DFT results

homoepitaxial Ru adatom at the A step of Ru(0001) (square microfacet, Cu in every third edge site); RPBE (remark: the same calculation in r2SCAN+rVV10 missed its lab check on barriers; the added element's arrangement is assumed); upper-terrace diffusion barrier (hopping) 0.822 eV; energy barrier for hops parallel to the step, at its lower edge 1.447 eV; step-edge crossing barrier for a downward hop, referenced to the adatom at the upper edge 0.888 eV; ΔE<sub>ES</sub> for the hopping mechanism, E<sub>TS</sub>(descent) − E<sub>TS</sub>(terrace) 0.418 eV; energy barrier for an adatom at the upper step edge to descend by exchange with a step-edge atom 0.477 eV; additional step-edge barrier for exchange descent, taken as descent saddle energy minus terrace saddle energy 0.007 eV
a single Mg adatom at a close-packed step of Mo(110); DFT (PBEsol) (remark: the same calculation in r2SCAN+rVV10 missed its lab check on barriers); upper-terrace diffusion barrier (hopping) 0.195 eV; energy barrier for hops parallel to the step, at its lower edge 0.242 eV; step-edge crossing barrier for a downward hop, referenced to the adatom at the upper edge 0.602 eV; ΔE<sub>ES</sub> for the hopping mechanism, E<sub>TS</sub>(descent) − E<sub>TS</sub>(terrace) 0.524 eV
isolated Ru adatom at the B-type step (triangular microfacet) on Rh(111); RPBE (remark: the same calculation in r2SCAN+rVV10 missed its lab check on barriers; the adatom is metastable, as it's lower once it enters or rearranges the surface; functionals disagree on its spin); upper-terrace diffusion barrier (hopping) 0.200 eV; energy barrier for hops parallel to the step, at its lower edge 0.573 eV; step-edge crossing barrier for a downward hop, referenced to the adatom at the upper edge 0.346 eV; ΔE<sub>ES</sub> for the hopping mechanism, E<sub>TS</sub>(descent) − E<sub>TS</sub>(terrace) 0.395 eV; energy barrier for an adatom at the upper step edge to descend by exchange with a step-edge atom 0.075 eV; additional step-edge barrier for exchange descent, taken as descent saddle energy minus terrace saddle energy 0.124 eV
isolated Mo adatom at the B-type step (triangular microfacet) on Cu(111); DFT (PBEsol) (remark: the same calculation in r2SCAN+rVV10 missed its lab check on barriers; the adatom is metastable, as it's lower once it enters or rearranges the surface); upper-terrace diffusion barrier (hopping) 0.023 eV; energy barrier for hops parallel to the step, at its lower edge 0.252 eV; step-edge crossing barrier for a downward hop, referenced to the adatom at the upper edge 0.712 eV; ΔE<sub>ES</sub> for the hopping mechanism, E<sub>TS</sub>(descent) − E<sub>TS</sub>(terrace) 0.709 eV; energy barrier for an adatom at the upper step edge to descend by exchange with a step-edge atom 0.059 eV; additional step-edge barrier for exchange descent, taken as descent saddle energy minus terrace saddle energy 0.056 eV